Simulation summary

[scalar-relativistic r2SCAN] neutral I atom interacting with a neutral Hg atom in vacuum, lowest electronic state found, unrestricted calculation: ⟨S²⟩ value at R = 2.6 Å = 0.76
[scalar-relativistic r2SCAN] an isolated pair of neutral Co and In atoms, lowest electronic state found, spin-unrestricted: ⟨S²⟩ value at R = 1.3 Å = 0.12, ⟨S²⟩ value at R = 1.4 Å = 0.41, ⟨S²⟩ value at R = 1.5 Å = 2.10, ⟨S²⟩ value at R = 1.6 Å = 2.12, ⟨S²⟩ value at R = 1.8 Å = 2.23, ⟨S²⟩ value at R = 2 Å = 2.05
[scalar-relativistic r2SCAN] neutral S atom interacting with a neutral Tl atom in vacuum, lowest electronic state found, unrestricted calculation: ⟨S²⟩ value at R = 2.2 Å = 0.76
[scalar-relativistic r2SCAN] an isolated pair of neutral F and Y atoms, lowest electronic state found, spin-unrestricted: ⟨S²⟩ value at R = 1 Å = 2.00, ⟨S²⟩ value at R = 1.1 Å = 0.00, ⟨S²⟩ value at R = 1.2 Å = 0.00, ⟨S²⟩ value at R = 1.3 Å = 0.00, ⟨S²⟩ value at R = 1.4 Å = 0.00, ⟨S²⟩ value at R = 1.5 Å = 0.00
[scalar-relativistic r2SCAN] an isolated pair of neutral Zn and I atoms, lowest electronic state found, spin-unrestricted: ⟨S²⟩ value at R = 2.2 Å = 0.75, ⟨S²⟩ value at R = 2.4 Å = 0.76
[scalar-relativistic r2SCAN] neutral W atom interacting with a neutral Au atom in vacuum, lowest electronic state found, unrestricted calculation: ⟨S²⟩ value at R = 1.6 Å = 8.77, ⟨S²⟩ value at R = 1.8 Å = 8.78, ⟨S²⟩ value at R = 2 Å = 8.77, ⟨S²⟩ value at R = 2.2 Å = 8.77, ⟨S²⟩ value at R = 2.4 Å = 8.77
[scalar-relativistic r2SCAN] neutral Mo atom interacting with a neutral Rh atom in vacuum, lowest electronic state found, unrestricted calculation: ⟨S²⟩ value at R = 0.3 Å = 0.76, ⟨S²⟩ value at R = 0.35 Å = 3.76, ⟨S²⟩ value at R = 0.4 Å = 0.75, ⟨S²⟩ value at R = 0.45 Å = 1.67, ⟨S²⟩ value at R = 0.5 Å = 3.80, ⟨S²⟩ value at R = 0.6 Å = 8.75
[scalar-relativistic r2SCAN] neutral Mn atom interacting with a neutral Br atom in vacuum, lowest electronic state found, unrestricted calculation: ⟨S²⟩ value at R = 2 Å = 12.01
[scalar-relativistic r2SCAN] neutral O atom interacting with a neutral Ca atom in vacuum, lowest electronic state found, unrestricted calculation: ⟨S²⟩ value at R = 0.1 Å = 2.00, ⟨S²⟩ value at R = 0.125 Å = 1.00, ⟨S²⟩ value at R = 0.15 Å = 1.00, ⟨S²⟩ value at R = 0.2 Å = 1.00, ⟨S²⟩ value at R = 0.25 Å = 1.00, ⟨S²⟩ value at R = 0.3 Å = 1.00
[scalar-relativistic r2SCAN] neutral Ru atom interacting with a neutral Re atom in vacuum, lowest electronic state found, unrestricted calculation: ⟨S²⟩ value at R = 1.4 Å = 3.77, ⟨S²⟩ value at R = 1.5 Å = 3.77, ⟨S²⟩ value at R = 1.6 Å = 3.77, ⟨S²⟩ value at R = 1.8 Å = 3.78, ⟨S²⟩ value at R = 2 Å = 3.78
[scalar-relativistic r2SCAN] neutral P atom interacting with a neutral Rh atom in vacuum, lowest electronic state found, unrestricted calculation: ⟨S²⟩ value at R = 0.2 Å = 0.00, ⟨S²⟩ value at R = 0.25 Å = 0.00, ⟨S²⟩ value at R = 0.3 Å = 0.00, ⟨S²⟩ value at R = 0.35 Å = 2.02, ⟨S²⟩ value at R = 0.4 Å = 2.02, ⟨S²⟩ value at R = 0.45 Å = 2.02
[scalar-relativistic r2SCAN] neutral Al atom interacting with a neutral Se atom in vacuum, lowest electronic state found, unrestricted calculation: ⟨S²⟩ value at R = 2 Å = 0.76
[scalar-relativistic r2SCAN] neutral Cu atom interacting with a neutral Tc atom in vacuum, lowest electronic state found, unrestricted calculation: ⟨S²⟩ value at R = 0.3 Å = 2.01, ⟨S²⟩ value at R = 0.35 Å = 2.01, ⟨S²⟩ value at R = 0.4 Å = 0.00, ⟨S²⟩ value at R = 0.45 Å = 0.00, ⟨S²⟩ value at R = 0.5 Å = 2.01, ⟨S²⟩ value at R = 0.6 Å = 2.02
[scalar-relativistic r2SCAN] neutral Si atom interacting with a neutral K atom in vacuum, lowest electronic state found, unrestricted calculation: ⟨S²⟩ value at R = 1.6 Å = 0.77, ⟨S²⟩ value at R = 1.8 Å = 0.77, ⟨S²⟩ value at R = 2 Å = 0.77, ⟨S²⟩ value at R = 2.2 Å = 3.75, ⟨S²⟩ value at R = 2.4 Å = 3.75, ⟨S²⟩ value at R = 2.6 Å = 3.75
[scalar-relativistic r2SCAN] system of two uncharged Li atoms in free space, lowest electronic state found, unrestricted calculation: ⟨S²⟩ value at R = 0.25 Å = 0.00, ⟨S²⟩ value at R = 0.3 Å = 0.00, ⟨S²⟩ value at R = 0.35 Å = 0.00, ⟨S²⟩ value at R = 0.4 Å = 0.00, ⟨S²⟩ value at R = 0.45 Å = 0.00, ⟨S²⟩ value at R = 0.5 Å = 2.00
[scalar-relativistic r2SCAN] neutral B atom interacting with a neutral W atom in vacuum, lowest electronic state found, unrestricted calculation: ⟨S²⟩ value at R = 1 Å = 3.82, ⟨S²⟩ value at R = 1.1 Å = 3.84, ⟨S²⟩ value at R = 1.2 Å = 3.85, ⟨S²⟩ value at R = 1.3 Å = 1.14, ⟨S²⟩ value at R = 1.4 Å = 1.33, ⟨S²⟩ value at R = 1.5 Å = 1.53
[scalar-relativistic r2SCAN] neutral Co atom interacting with a neutral Rb atom in vacuum, lowest electronic state found, unrestricted calculation: ⟨S²⟩ value at R = 2 Å = 2.06, ⟨S²⟩ value at R = 2.2 Å = 2.05, ⟨S²⟩ value at R = 2.4 Å = 2.04
[scalar-relativistic r2SCAN] an isolated pair of neutral O and Ar atoms, lowest electronic state found, spin-unrestricted: ⟨S²⟩ value at R = 1.4 Å = 0.00, ⟨S²⟩ value at R = 1.5 Å = 0.00, ⟨S²⟩ value at R = 1.6 Å = 0.00, ⟨S²⟩ value at R = 1.8 Å = 0.00, ⟨S²⟩ value at R = 2 Å = 2.01, ⟨S²⟩ value at R = 2.2 Å = 2.01
[scalar-relativistic r2SCAN] an isolated pair of neutral Zn and Tc atoms, lowest electronic state found, spin-unrestricted: ⟨S²⟩ value at R = 1.3 Å = 0.76, ⟨S²⟩ value at R = 1.4 Å = 0.76, ⟨S²⟩ value at R = 1.5 Å = 3.83, ⟨S²⟩ value at R = 1.6 Å = 3.83, ⟨S²⟩ value at R = 1.8 Å = 3.84, ⟨S²⟩ value at R = 2 Å = 3.86
[scalar-relativistic r2SCAN] an isolated pair of neutral H and Y atoms, lowest electronic state found, spin-unrestricted: ⟨S²⟩ value at R = 0.05 Å = 6.00, ⟨S²⟩ value at R = 0.07 Å = 6.00, ⟨S²⟩ value at R = 0.1 Å = 6.00, ⟨S²⟩ value at R = 0.125 Å = 6.00, ⟨S²⟩ value at R = 0.15 Å = 6.00, ⟨S²⟩ value at R = 0.2 Å = 6.00
[scalar-relativistic r2SCAN] an isolated pair of neutral As and Br atoms, lowest electronic state found, spin-unrestricted: ⟨S²⟩ value at R = 0.6 Å = 6.01, ⟨S²⟩ value at R = 0.7 Å = 2.02, ⟨S²⟩ value at R = 0.8 Å = 2.01, ⟨S²⟩ value at R = 0.9 Å = 2.01, ⟨S²⟩ value at R = 1 Å = 2.01, ⟨S²⟩ value at R = 1.1 Å = 2.01
[scalar-relativistic r2SCAN] neutral S atom interacting with a neutral Rb atom in vacuum, lowest electronic state found, unrestricted calculation: ⟨S²⟩ value at R = 0.5 Å = 3.76, ⟨S²⟩ value at R = 0.6 Å = 3.76, ⟨S²⟩ value at R = 0.7 Å = 3.76, ⟨S²⟩ value at R = 0.8 Å = 3.76, ⟨S²⟩ value at R = 0.9 Å = 0.75, ⟨S²⟩ value at R = 1 Å = 0.75
[scalar-relativistic r2SCAN] an isolated pair of neutral Ni and Pd atoms, lowest electronic state found, spin-unrestricted: ⟨S²⟩ value at R = 1.3 Å = 0.00, ⟨S²⟩ value at R = 1.4 Å = 0.00, ⟨S²⟩ value at R = 1.5 Å = 2.02, ⟨S²⟩ value at R = 1.6 Å = 2.01, ⟨S²⟩ value at R = 1.8 Å = 2.01, ⟨S²⟩ value at R = 2 Å = 2.01
[scalar-relativistic r2SCAN] neutral Cr atom interacting with a neutral Rh atom in vacuum, lowest electronic state found, unrestricted calculation: ⟨S²⟩ value at R = 0.25 Å = 0.75, ⟨S²⟩ value at R = 0.3 Å = 0.76, ⟨S²⟩ value at R = 0.35 Å = 0.76, ⟨S²⟩ value at R = 0.4 Å = 0.76, ⟨S²⟩ value at R = 0.45 Å = 0.75, ⟨S²⟩ value at R = 0.5 Å = 0.75